DFT results

wolframite-type MgWO4 [P2/c], -1.5% uniaxial strain along [010] | HSE06 | largest W–ligand distance in the first coordination shell 2.116 Å | mean strain normal to the load axis 0.432 %